Relaxed structures from a DFT study of one Bi atom on free-standing monolayer 1H-MoSe2 with O in place of one Se of the upper face

They can include metastable forms and reference structures, such as a clean host or a free molecule. Learned potentials proposed many of the starting structures, and made any amorphous part.

A slab (BiMo27OSe53, net moment 1 μB), relaxed in r2SCAN+rVV10:
82
Lattice="14.8664 8.5831 0 -14.8664 8.5831 0 0 0 17" pbc="T T F"
Se -14.856 8.584 5.45
Se -4.963 2.874 5.699
Se -1.657 2.855 5.667
Se 1.664 2.852 5.675
Se -9.908 5.72 5.705
Se -6.608 5.726 5.73
Se -3.303 5.711 5.731
Se 0.002 5.727 5.707
Se 3.306 5.716 5.724
Se 6.608 5.723 5.732
Se -11.562 8.595 5.672
Se -8.262 8.585 5.726
Se -4.954 8.579 5.737
Se -1.654 8.578 5.731
Se 1.652 8.58 5.731
Se 4.95 8.581 5.734
Se 8.248 8.582 5.712
Se 11.569 8.597 5.694
Se -9.903 11.447 5.714
Se -6.606 11.438 5.73
Se -3.298 11.442 5.724
Se 0.001 11.433 5.713
Se 3.297 11.445 5.723
Se 6.604 11.443 5.73
Se -4.969 14.291 5.689
Se -1.627 14.293 5.657
Se 1.638 14.303 5.675
Mo -1.515 0.914 7.263
Mo -0.001 3.791 7.332
Mo -11.583 6.689 7.333
Mo -13.311 9.474 7.262
Mo 9.901 9.565 7.35
Mo -3.283 15.227 7.309
Mo -0.006 15.381 7.259
Mo -6.601 3.816 7.38
Mo -3.294 3.777 7.367
Mo 3.298 3.791 7.365
Mo -8.272 6.677 7.38
Mo -4.954 6.667 7.391
Mo -1.646 6.661 7.382
Mo 1.65 6.663 7.38
Mo 4.952 6.67 7.389
Mo 8.278 6.679 7.374
Mo -9.935 9.541 7.365
Mo -6.612 9.534 7.39
Mo -3.299 9.538 7.39
Mo -0.001 9.536 7.385
Mo 3.298 9.542 7.389
Mo 6.607 9.533 7.386
Mo -8.259 12.394 7.385
Mo -4.949 12.406 7.376
Mo -1.632 12.419 7.361
Mo 1.635 12.416 7.364
Mo 4.944 12.407 7.378
O 0.011 0.005 8.283
Se 11.648 8.593 8.932
Se -1.601 2.766 8.991
Se 1.612 2.768 8.979
Se 4.941 2.851 9.033
Se -6.617 5.721 9.042
Se -3.292 5.686 9.036
Se 0.003 5.679 9.023
Se 3.294 5.693 9.036
Se 6.622 5.724 9.038
Se -11.662 8.591 8.981
Se -8.289 8.586 9.036
Se -4.954 8.58 9.047
Se -1.649 8.573 9.043
Se 1.648 8.574 9.042
Se 4.952 8.582 9.046
Se 8.283 8.591 9.033
Se -6.6 11.449 9.041
Se 9.925 11.43 9.037
Se -3.284 11.467 9.033
Se -0.001 11.463 9.031
Se 3.284 11.469 9.035
Se 6.601 11.45 9.037
Se -4.911 14.325 9.021
Se 4.918 14.325 9.022
Se -1.6 14.389 8.98
Se 1.588 14.39 8.977
Bi 11.507 8.676 11.55

A slab (BiMo27OSe53, net moment 1 μB), relaxed in r2SCAN+rVV10:
82
Lattice="14.8664 8.5831 0 -14.8664 8.5831 0 0 0 17" pbc="T T F"
Se -0.001 0.022 5.625
Se -1.662 2.875 5.84
Se 1.66 2.875 5.84
Se -11.567 8.618 5.842
Se 11.565 8.618 5.842
Se -1.641 14.325 5.842
Se 1.638 14.324 5.842
Se -4.964 2.887 5.882
Se 4.962 2.888 5.882
Se -9.91 5.744 5.877
Se -6.61 5.748 5.9
Se -3.307 5.74 5.893
Se -0.001 5.749 5.876
Se 3.304 5.741 5.893
Se 6.607 5.748 5.9
Se 9.908 5.744 5.877
Se -8.263 8.61 5.894
Se -4.957 8.606 5.906
Se -1.655 8.604 5.9
Se 1.653 8.604 5.899
Se 4.955 8.606 5.906
Se 8.261 8.61 5.894
Se -6.605 11.466 5.9
Se -3.3 11.468 5.894
Se -0.001 11.459 5.882
Se 3.298 11.468 5.894
Se 6.603 11.467 5.9
Mo -1.55 0.917 7.427
Mo 1.548 0.917 7.427
Mo -0.001 15.399 7.428
Mo -3.297 3.813 7.53
Mo -0.001 3.811 7.503
Mo 3.294 3.813 7.53
Mo -11.588 6.712 7.505
Mo -8.273 6.702 7.549
Mo -1.65 6.686 7.549
Mo 1.647 6.686 7.549
Mo 8.271 6.702 7.549
Mo 11.586 6.712 7.505
Mo -9.938 9.565 7.532
Mo 9.936 9.564 7.532
Mo -4.947 12.43 7.549
Mo -1.635 12.44 7.532
Mo 1.633 12.44 7.531
Mo 4.945 12.43 7.549
Mo -6.608 3.837 7.553
Mo 6.606 3.837 7.553
Mo -4.955 6.694 7.559
Mo 4.952 6.693 7.558
Mo -6.614 9.561 7.559
Mo -3.301 9.565 7.559
Mo -0.001 9.56 7.553
Mo 3.299 9.564 7.558
Mo 6.612 9.561 7.559
O -0.001 0.021 8.463
Se -1.609 2.787 9.15
Se 1.606 2.787 9.15
Se -4.94 2.874 9.201
Se 4.937 2.874 9.2
Se -6.617 5.747 9.211
Se -3.294 5.715 9.204
Se -0.001 5.701 9.191
Se 3.291 5.715 9.203
Se 6.615 5.746 9.21
Se -9.949 5.766 9.192
Se 9.947 5.767 9.192
Se -11.672 8.616 9.152
Se -8.292 8.612 9.204
Se -4.957 8.606 9.216
Se -1.65 8.597 9.21
Se 1.648 8.597 9.21
Se 4.954 8.606 9.215
Se 8.29 8.611 9.204
Se 11.669 8.617 9.152
Se -6.603 11.474 9.211
Se -3.284 11.492 9.204
Se -0.001 11.485 9.201
Se 3.282 11.492 9.204
Se 6.6 11.474 9.211
Se -1.59 14.414 9.152
Se 1.588 14.414 9.152
Bi 0.005 0.033 11.375

A slab (BiMo27OSe53, net moment 1 μB), relaxed in r2SCAN+rVV10:
82
Lattice="14.8664 8.5831 0 -14.8664 8.5831 0 0 0 17" pbc="T T F"
Bi -14.82 8.607 5.419
Se 14.859 8.584 8.021
Se -1.671 2.841 8.217
Se 1.665 2.852 8.21
Se -0.004 5.718 8.245
Se 9.913 5.726 8.246
Se -11.564 8.598 8.205
Se 11.569 8.608 8.22
Se -1.635 14.297 8.214
Se 1.635 14.298 8.207
Se 4.952 14.305 8.243
Se -4.966 2.866 8.254
Se 4.962 2.865 8.251
Se -6.611 5.724 8.266
Se -3.308 5.715 8.262
Se 3.305 5.719 8.258
Se 6.608 5.725 8.265
Se -8.262 8.587 8.259
Se -4.957 8.582 8.272
Se -1.656 8.579 8.266
Se 1.651 8.579 8.265
Se 4.954 8.583 8.272
Se 8.261 8.588 8.262
Se -6.605 11.445 8.265
Se -3.301 11.443 8.26
Se -0.002 11.434 8.252
Se 3.297 11.443 8.259
Se 6.602 11.444 8.267
Mo -1.579 0.915 9.836
Mo -13.29 9.485 9.807
Mo 0.009 15.346 9.814
Mo -6.612 3.816 9.922
Mo -3.298 3.793 9.906
Mo -0.005 3.781 9.874
Mo 3.294 3.795 9.901
Mo 6.607 3.815 9.92
Mo -8.273 6.681 9.915
Mo -4.957 6.67 9.926
Mo -1.652 6.663 9.916
Mo 1.648 6.662 9.915
Mo 4.952 6.67 9.924
Mo 8.269 6.68 9.916
Mo 11.589 6.694 9.876
Mo -9.935 9.537 9.901
Mo -6.615 9.539 9.924
Mo -3.302 9.541 9.925
Mo -0.002 9.534 9.92
Mo 3.297 9.54 9.924
Mo 6.61 9.538 9.926
Mo 9.93 9.542 9.906
Mo -4.947 12.406 9.915
Mo -1.64 12.413 9.902
Mo 1.637 12.416 9.902
Mo 4.943 12.405 9.915
Mo 3.273 15.274 9.87
O 0 -0.001 10.782
Se -1.618 2.784 11.538
Se 1.612 2.775 11.522
Se -11.658 8.592 11.525
Se 11.645 8.59 11.537
Se -1.599 14.379 11.526
Se 1.597 14.379 11.529
Se -4.946 2.854 11.572
Se 4.939 2.852 11.566
Se -9.952 5.744 11.555
Se -6.62 5.726 11.578
Se -3.297 5.697 11.574
Se -0.001 5.678 11.556
Se 3.292 5.695 11.572
Se 6.615 5.724 11.577
Se 9.947 5.743 11.557
Se -8.289 8.588 11.571
Se -4.958 8.584 11.581
Se -1.651 8.573 11.578
Se 1.647 8.572 11.577
Se 4.952 8.582 11.581
Se 8.283 8.587 11.574
Se -6.602 11.452 11.577
Se -3.288 11.466 11.572
Se -0.001 11.459 11.567
Se 3.283 11.465 11.572
Se 6.597 11.452 11.578

A slab (BiMo27OSe53, net moment 1 μB), relaxed in r2SCAN+rVV10:
82
Lattice="14.8664 8.5831 0 -14.8664 8.5831 0 0 0 17" pbc="T T F"
Bi 12.907 7.474 5.273
Se 0.004 0.015 8.128
Se -4.965 2.877 8.395
Se -1.662 2.864 8.351
Se 1.661 2.861 8.356
Se 4.96 2.877 8.395
Se -9.909 5.733 8.387
Se -6.61 5.737 8.412
Se -3.307 5.729 8.406
Se -0.001 5.738 8.387
Se 3.303 5.729 8.406
Se 6.606 5.737 8.411
Se 9.906 5.732 8.382
Se -11.569 8.611 8.356
Se -8.264 8.599 8.406
Se -4.957 8.594 8.418
Se -1.655 8.593 8.412
Se 1.652 8.593 8.412
Se 4.953 8.596 8.418
Se 8.259 8.601 8.406
Se 11.561 8.612 8.355
Se -0.002 11.447 8.395
Se -6.606 11.455 8.41
Se -3.3 11.455 8.405
Se 3.297 11.458 8.406
Se 6.603 11.456 8.412
Se -1.639 14.31 8.355
Se 1.638 14.315 8.351
Mo -1.547 0.904 9.938
Mo 1.546 0.905 9.949
Mo -0.002 15.394 9.938
Mo -3.297 3.801 10.044
Mo -0.001 3.801 10.013
Mo 3.294 3.803 10.046
Mo -11.586 6.701 10.013
Mo 11.584 6.701 10.009
Mo -9.937 9.554 10.046
Mo 1.632 12.43 10.044
Mo -6.608 3.827 10.066
Mo 6.605 3.826 10.065
Mo -8.273 6.691 10.061
Mo -4.955 6.682 10.071
Mo -1.65 6.675 10.06
Mo 1.647 6.676 10.061
Mo 4.951 6.683 10.07
Mo 8.27 6.692 10.058
Mo -6.615 9.549 10.07
Mo -0.001 9.549 10.066
Mo 6.61 9.55 10.071
Mo -3.302 9.553 10.071
Mo 3.298 9.554 10.071
Mo 9.931 9.556 10.051
Mo -4.947 12.419 10.058
Mo -1.637 12.425 10.05
Mo 4.945 12.419 10.06
O -0.002 0.012 10.963
Se -1.61 2.777 11.658
Se 1.607 2.782 11.663
Se -4.941 2.865 11.715
Se 4.939 2.864 11.713
Se -6.618 5.736 11.723
Se -3.294 5.704 11.715
Se -0.002 5.691 11.702
Se 3.291 5.706 11.716
Se 6.616 5.736 11.721
Se -9.95 5.756 11.702
Se 9.948 5.757 11.699
Se -11.665 8.604 11.663
Se -8.291 8.6 11.716
Se -4.958 8.594 11.727
Se -1.651 8.586 11.723
Se 1.647 8.586 11.723
Se 4.953 8.595 11.727
Se 8.286 8.599 11.717
Se 11.665 8.604 11.658
Se -6.602 11.464 11.721
Se -3.288 11.479 11.717
Se 0 11.474 11.715
Se 3.281 11.482 11.715
Se 6.599 11.464 11.723
Se -1.594 14.403 11.658
Se 1.588 14.404 11.657

A slab (BiMo27OSe53, net moment 1 μB), relaxed in r2SCAN+rVV10:
82
Lattice="14.8664 8.5831 0 -14.8664 8.5831 0 0 0 17" pbc="T T F"
Bi 0.001 2.254 5.273
Se -0.001 17.155 8.127
Se -1.667 2.848 8.354
Se 1.665 2.848 8.355
Se -6.609 5.72 8.412
Se -3.309 5.713 8.405
Se -0.001 5.721 8.381
Se 3.306 5.713 8.405
Se 6.607 5.72 8.412
Se -11.568 8.591 8.351
Se -8.264 8.583 8.405
Se -4.957 8.579 8.417
Se -1.656 8.577 8.41
Se 1.653 8.577 8.41
Se 4.955 8.579 8.417
Se 8.262 8.583 8.405
Se 11.566 8.591 8.351
Se -9.905 11.445 8.395
Se -6.606 11.439 8.411
Se -3.3 11.441 8.405
Se -0.001 11.432 8.394
Se 3.297 11.441 8.405
Se 6.604 11.439 8.411
Se 9.903 11.445 8.395
Se -4.96 14.298 8.386
Se -1.637 14.297 8.356
Se 1.635 14.297 8.356
Se 4.958 14.298 8.386
Mo -13.323 9.471 9.938
Mo 13.32 9.471 9.938
Mo -0.001 15.375 9.949
Mo -0.001 3.784 10.008
Mo -9.939 9.538 10.044
Mo 9.937 9.538 10.044
Mo -1.636 12.412 10.046
Mo 1.634 12.412 10.046
Mo -3.283 15.266 10.012
Mo 3.28 15.266 10.012
Mo -3.3 3.788 10.05
Mo 3.297 3.788 10.05
Mo -8.273 6.674 10.06
Mo -4.955 6.667 10.071
Mo -1.65 6.658 10.058
Mo 1.648 6.658 10.058
Mo 4.953 6.667 10.071
Mo 8.271 6.674 10.06
Mo -6.615 9.533 10.07
Mo -3.302 9.537 10.07
Mo -0.001 9.533 10.064
Mo 3.299 9.537 10.07
Mo 6.613 9.533 10.07
Mo -8.261 12.393 10.066
Mo -4.948 12.402 10.06
Mo 4.945 12.402 10.06
Mo 8.258 12.393 10.066
O -0.001 17.162 10.963
Se -1.608 2.762 11.658
Se 1.606 2.762 11.658
Se -6.618 5.72 11.722
Se -3.294 5.691 11.717
Se -0.001 5.673 11.698
Se 3.291 5.691 11.717
Se 6.616 5.72 11.722
Se -11.669 8.589 11.657
Se -8.293 8.584 11.715
Se -4.957 8.579 11.727
Se -1.65 8.569 11.72
Se 1.647 8.569 11.72
Se 4.955 8.579 11.727
Se 8.29 8.584 11.715
Se 11.667 8.589 11.657
Se -9.927 11.429 11.715
Se -6.602 11.446 11.722
Se 6.6 11.446 11.723
Se 9.925 11.429 11.715
Se -3.285 11.463 11.716
Se -0.001 11.457 11.713
Se 3.283 11.463 11.716
Se -4.919 14.322 11.701
Se 4.917 14.322 11.701
Se -1.595 14.383 11.662
Se 1.593 14.384 11.662

A slab (BiMo27OSe53, net moment 1 μB), relaxed in r2SCAN+rVV10:
82
Lattice="14.8664 8.5831 0 -14.8664 8.5831 0 0 0 17" pbc="T T F"
Se 0.083 0.255 6.481
Se -2.168 13.985 6.452
Se 1.673 3.204 6.573
Se -1.663 2.953 6.708
Se -0.033 5.87 6.747
Se 1.871 14.223 6.743
Se 5.163 14.176 6.704
Se 4.919 2.87 6.762
Se 9.711 5.636 6.795
Se -6.552 5.658 6.802
Se -3.31 5.728 6.791
Se 6.531 5.717 6.803
Se 3.299 5.845 6.776
Se -8.291 8.537 6.786
Se -5.024 8.525 6.798
Se 8.281 8.55 6.825
Se 11.625 8.521 6.843
Se -11.614 8.567 6.751
Se -1.7 8.615 6.801
Se 4.967 8.61 6.821
Se 1.633 8.659 6.814
Se -3.461 11.325 6.819
Se -6.711 11.383 6.796
Se 3.343 11.43 6.815
Se 6.668 11.375 6.819
Se 9.942 11.389 6.807
Se -0.05 11.473 6.844
Mo -1.495 1.084 8.34
Mo 1.601 1.444 8.251
Mo 1.383 16.172 8.278
Mo -3.278 3.816 8.439
Mo 3.278 3.913 8.402
Mo 0.008 3.952 8.366
Mo -11.214 6.477 8.42
Mo -1.678 6.714 8.448
Mo 1.626 6.746 8.443
Mo -9.947 9.543 8.411
Mo 6.525 3.794 8.454
Mo -8.204 6.615 8.456
Mo -4.956 6.637 8.467
Mo 8.156 6.641 8.481
Mo 4.925 6.711 8.471
Mo -6.678 9.482 8.462
Mo -3.401 9.453 8.474
Mo 6.64 9.503 8.489
Mo 9.958 9.495 8.469
Mo -0.052 9.561 8.474
Mo 3.317 9.558 8.483
Mo -5.105 12.318 8.477
Mo -1.849 12.283 8.489
Mo 1.678 12.344 8.468
Mo 8.306 12.347 8.474
Mo 5.039 12.359 8.474
Bi -0.841 14.886 8.52
Mo -3.529 15.082 8.476
O 0.19 0.387 9.316
Se -11.734 8.588 9.949
Se 11.736 8.55 10.024
Se 4.865 2.846 10.083
Se -1.575 2.883 10.069
Se 1.612 3.046 10.103
Se -6.561 5.669 10.133
Se -3.289 5.702 10.116
Se 6.517 5.694 10.137
Se -0.024 5.789 10.091
Se 3.267 5.778 10.107
Se -5.036 8.52 10.139
Se -8.34 8.552 10.1
Se -1.697 8.586 10.132
Se 1.626 8.623 10.123
Se 4.96 8.594 10.147
Se 8.301 8.551 10.141
Se -3.472 11.311 10.142
Se -6.735 11.377 10.135
Se 6.669 11.392 10.146
Se 9.978 11.398 10.118
Se -0.038 11.467 10.114
Se 3.334 11.45 10.143
Se 1.816 14.334 10.078
Se -9.743 5.632 10.2
Se 9.712 5.635 10.162
Se -2.189 13.957 10.548

A slab (BiMo27OSe53, net moment 1 μB), relaxed in r2SCAN+rVV10:
82
Lattice="14.8664 8.5831 0 -14.8664 8.5831 0 0 0 17" pbc="T T F"
Se 1.645 2.923 6.597
Se 4.954 2.887 6.635
Se -0.022 5.739 6.636
Se 9.884 5.731 6.635
Se 3.298 5.755 6.627
Se 6.598 5.75 6.626
Se -4.98 8.571 6.641
Se -1.682 8.576 6.627
Se 1.642 8.596 6.632
Se 4.953 8.609 6.641
Se -6.624 11.444 6.631
Se -3.336 11.431 6.628
Se -0.024 11.431 6.635
Se -1.71 14.278 6.597
Se -0.086 0.05 6.652
Se -4.982 2.875 6.677
Se -1.672 2.887 6.66
Se -6.656 5.731 6.687
Se -3.342 5.721 6.654
Se -9.977 5.76 6.724
Se -11.518 8.613 6.692
Se -8.265 8.577 6.669
Se 8.24 8.615 6.653
Se 11.53 8.586 6.66
Se 3.305 11.452 6.668
Se 6.575 11.482 6.686
Se 1.648 14.251 6.692
Mo -1.692 0.977 8.302
Mo 1.666 1.124 8.318
Mo -6.631 3.827 8.343
Mo -3.322 3.831 8.323
Mo 0.01 3.844 8.301
Mo 6.603 3.848 8.286
Mo 3.292 3.853 8.286
Mo -4.981 6.684 8.321
Mo -1.679 6.683 8.297
Mo 1.637 6.695 8.286
Mo 4.95 6.7 8.29
Mo 8.239 6.695 8.296
Mo -6.609 9.543 8.306
Mo -3.328 9.528 8.291
Mo -0.032 9.523 8.286
Mo 3.297 9.535 8.305
Mo 9.887 9.543 8.323
Mo -9.866 9.596 8.322
Mo 6.587 9.554 8.32
Mo 1.622 12.328 8.322
Mo -4.98 12.4 8.286
Mo -1.691 12.388 8.286
Mo -3.324 15.234 8.301
Mo -0.142 15.161 8.318
Mo -11.576 6.683 8.441
Mo -8.298 6.686 8.36
Mo 4.926 12.425 8.36
O -13.379 7.723 8.613
Se 9.876 5.718 9.95
Se -0.014 5.753 9.95
Se 3.295 5.756 9.945
Se 1.628 8.586 9.95
Se -3.338 11.434 9.945
Se -6.622 11.463 9.95
Se -4.967 2.866 9.985
Se -1.642 2.884 9.972
Se 4.964 2.929 9.955
Se 1.657 2.956 9.999
Se -6.622 5.735 9.998
Se -3.319 5.736 9.974
Se 6.595 5.744 9.952
Se -8.242 8.619 9.988
Se -4.965 8.594 9.969
Se -1.677 8.582 9.952
Se 4.941 8.585 9.968
Se 8.238 8.587 9.973
Se 11.547 8.562 9.971
Se -0.055 11.402 9.955
Se 3.281 11.41 9.988
Se 6.588 11.449 9.998
Se -1.733 14.252 9.999
Se -9.927 5.73 10.065
Se -11.443 8.729 10.067
Se 1.585 14.128 10.066
Bi -0.055 0.031 10.403

A slab (BiMo27OSe53, net moment 1 μB), relaxed in r2SCAN+rVV10:
82
Lattice="14.8664 8.5831 0 -14.8664 8.5831 0 0 0 17" pbc="T T F"
Se 0.378 16.866 6.561
Se -11.321 8.477 6.841
Se -3.317 6.003 6.937
Se 8.047 8.446 6.931
Se 1.835 14.145 6.87
Se 1.652 2.821 6.996
Se -1.747 3.185 6.977
Se 6.53 5.647 7.011
Se -6.54 5.704 7.009
Se 3.264 5.683 7.016
Se 9.837 5.691 7
Se -0.011 5.857 6.97
Se 4.901 8.519 7.011
Se 11.366 8.512 7.022
Se -8.169 8.556 6.983
Se 1.653 8.602 6.999
Se -4.944 8.683 7.008
Se -1.636 8.702 7.005
Se -9.918 11.402 6.991
Se -6.624 11.45 6.999
Se 3.38 11.374 6.971
Se 6.661 11.384 7.007
Se -3.301 11.502 7.012
Se 0.031 11.465 6.983
Se 5.092 14.218 6.953
Se -1.633 14.318 6.973
Se 9.976 11.389 7.096
Mo -12.925 9.283 8.511
Mo 0.243 15.115 8.505
Bi -0.651 0.967 8.609
Mo -11.433 6.603 8.566
Mo -8.188 6.647 8.645
Mo -9.842 9.468 8.627
Mo 5.015 12.336 8.643
Mo -1.611 12.446 8.642
Mo 1.752 12.35 8.619
Mo 3.292 3.752 8.652
Mo 0.02 4.023 8.653
Mo -3.328 4.288 8.69
Mo 4.902 6.618 8.678
Mo 8.149 6.61 8.681
Mo 1.635 6.711 8.668
Mo -4.953 6.793 8.678
Mo -1.657 6.824 8.677
Mo 9.532 9.277 8.69
Mo 3.301 9.513 8.664
Mo 6.539 9.469 8.68
Mo -6.596 9.57 8.668
Mo -3.288 9.62 8.676
Mo 0.028 9.593 8.661
Mo 11.773 10.36 8.701
Mo -8.293 12.343 8.668
Mo -4.993 12.402 8.671
Mo 8.27 12.384 8.678
Mo -3.364 15.165 8.658
O 0.544 16.732 9.708
Se 1.623 2.703 10.234
Se -1.531 14.408 10.231
Se 6.526 5.635 10.344
Se -6.574 5.72 10.327
Se 3.251 5.656 10.321
Se 9.857 5.689 10.34
Se -11.443 8.462 10.297
Se 4.886 8.527 10.34
Se 11.372 8.487 10.342
Se -8.216 8.553 10.313
Se 1.65 8.61 10.332
Se -4.953 8.69 10.343
Se -1.622 8.713 10.341
Se -9.94 11.367 10.309
Se -6.629 11.447 10.341
Se 3.354 11.416 10.315
Se 6.629 11.407 10.329
Se 9.966 11.399 10.287
Se -3.274 11.529 10.319
Se 0.05 11.505 10.298
Se 1.784 14.246 10.258
Se 5.023 14.256 10.281
Se -1.726 3.201 10.372
Se -0.001 5.839 10.362
Se -3.318 6.015 10.429
Se 8.037 8.443 10.439

A slab (BiMo27OSe53, net moment 1 μB), relaxed in r2SCAN+rVV10:
82
Lattice="14.8664 8.5831 0 -14.8664 8.5831 0 0 0 17" pbc="T T F"
Se 0.023 15.619 5.439
Bi 0 0.28 7.137
Se -4.97 2.892 8.227
Se -1.682 2.864 8.198
Se 1.68 2.865 8.196
Se 4.968 2.892 8.227
Se -9.92 5.74 8.224
Se -6.613 5.748 8.244
Se -3.31 5.741 8.24
Se -0.001 5.74 8.219
Se 3.308 5.742 8.24
Se 6.611 5.748 8.244
Se 9.917 5.74 8.224
Se -11.567 8.593 8.155
Se -8.264 8.609 8.235
Se -1.653 8.602 8.25
Se 8.262 8.609 8.235
Se 11.565 8.592 8.155
Se -6.6 11.467 8.244
Se -3.291 11.471 8.244
Se -0.001 11.46 8.237
Se 3.289 11.471 8.244
Se 6.597 11.467 8.244
Se -1.62 14.338 8.198
Se 1.617 14.338 8.199
Se -4.955 8.607 8.253
Se 1.651 8.602 8.25
Se 4.952 8.608 8.253
Mo -0.001 3.791 9.834
Mo -11.6 6.718 9.849
Mo 11.598 6.718 9.849
Mo 13.305 9.449 9.765
Mo -13.306 9.452 9.766
Mo -0.002 15.422 9.779
Mo -6.614 3.837 9.898
Mo -3.308 3.817 9.885
Mo 3.306 3.818 9.884
Mo 6.612 3.837 9.898
Mo -8.277 6.703 9.891
Mo -4.957 6.693 9.905
Mo -1.651 6.679 9.895
Mo 1.649 6.679 9.895
Mo 4.955 6.693 9.905
Mo 8.275 6.703 9.891
Mo -9.943 9.562 9.869
Mo -6.616 9.561 9.903
Mo -3.299 9.564 9.908
Mo -0.001 9.557 9.906
Mo 3.297 9.564 9.908
Mo 6.613 9.561 9.903
Mo 9.942 9.562 9.869
Mo -4.943 12.427 9.896
Mo -1.634 12.445 9.89
Mo 1.632 12.445 9.891
Mo 4.94 12.427 9.896
O 0 0.019 10.763
Se -1.613 2.769 11.481
Se 1.611 2.77 11.481
Se -4.946 2.871 11.543
Se 4.944 2.871 11.543
Se -0.001 5.682 11.528
Se -9.956 5.769 11.533
Se 9.953 5.769 11.533
Se -11.675 8.622 11.49
Se -8.297 8.613 11.544
Se 8.295 8.613 11.544
Se 11.673 8.623 11.489
Se -1.581 14.422 11.506
Se 1.579 14.423 11.506
Se -6.623 5.747 11.555
Se -3.298 5.716 11.554
Se 3.296 5.717 11.554
Se 6.621 5.747 11.555
Se -4.959 8.606 11.561
Se -1.65 8.59 11.559
Se 1.648 8.59 11.56
Se 4.957 8.606 11.561
Se -6.6 11.473 11.557
Se -3.283 11.49 11.556
Se -0.001 11.485 11.555
Se 3.281 11.49 11.557
Se 6.597 11.473 11.557

A slab (BiMo27OSe53, net moment 1 μB), relaxed in r2SCAN+rVV10:
82
Lattice="14.8664 8.5831 0 -14.8664 8.5831 0 0 0 17" pbc="T T F"
Se -0.004 17.06 5.3
Bi -0.008 0.063 7.737
Se -1.696 2.869 8.302
Se 1.685 2.865 8.303
Se -0.004 5.732 8.349
Se -11.523 8.6 8.295
Se 11.514 8.602 8.294
Se -1.646 14.305 8.318
Se 1.641 14.304 8.317
Se -4.983 2.878 8.367
Se 4.974 2.877 8.367
Se -9.908 5.727 8.361
Se -6.613 5.733 8.383
Se -3.316 5.729 8.371
Se 3.307 5.728 8.37
Se 6.605 5.733 8.382
Se 9.901 5.727 8.36
Se -8.25 8.594 8.376
Se -4.956 8.591 8.39
Se -1.657 8.587 8.378
Se 1.65 8.586 8.378
Se 4.948 8.59 8.39
Se 8.242 8.594 8.375
Se -3.302 11.45 8.374
Se -0.004 11.44 8.37
Se 3.295 11.449 8.374
Se -6.603 11.451 8.382
Se 6.595 11.451 8.383
Mo -13.239 9.486 9.899
Mo 13.23 9.492 9.898
Mo 0 15.349 9.926
Mo -6.62 3.825 10.039
Mo -3.31 3.805 10.012
Mo -0.005 3.783 9.96
Mo 3.301 3.804 10.012
Mo 6.612 3.825 10.038
Mo -11.588 6.71 9.978
Mo -8.27 6.69 10.033
Mo -4.957 6.678 10.042
Mo -1.655 6.668 10.025
Mo 1.647 6.667 10.025
Mo 4.949 6.677 10.042
Mo 8.262 6.69 10.032
Mo 11.58 6.711 9.976
Mo -9.921 9.548 10.015
Mo -6.61 9.547 10.044
Mo -3.3 9.548 10.041
Mo -0.004 9.538 10.034
Mo 3.292 9.547 10.042
Mo 6.602 9.547 10.044
Mo 9.913 9.549 10.015
Mo -4.947 12.412 10.032
Mo -1.645 12.422 10.017
Mo 1.639 12.422 10.017
Mo 4.939 12.411 10.032
O -0.005 0.017 10.781
Se -1.616 2.78 11.619
Se 1.606 2.777 11.618
Se -11.643 8.604 11.637
Se 11.635 8.604 11.636
Se -1.602 14.394 11.636
Se 1.594 14.391 11.637
Se -4.951 2.863 11.681
Se 4.942 2.862 11.68
Se -6.62 5.733 11.697
Se -3.296 5.701 11.686
Se -0.004 5.669 11.655
Se 3.287 5.699 11.685
Se 6.612 5.732 11.696
Se -9.955 5.754 11.668
Se 9.948 5.755 11.667
Se -8.282 8.596 11.692
Se -4.954 8.59 11.7
Se -1.65 8.575 11.691
Se 1.642 8.574 11.691
Se 4.946 8.589 11.699
Se 8.274 8.596 11.691
Se -6.599 11.461 11.697
Se -3.287 11.473 11.69
Se -0.004 11.467 11.678
Se 3.28 11.471 11.691
Se 6.591 11.46 11.698
